First-principles data

WMo3S5Se3 in Pm, +2% uniaxial strain along [010]; PBE+D3(BJ); calculated smallest valence-to-conduction band gap at the same k-point 1.307 eV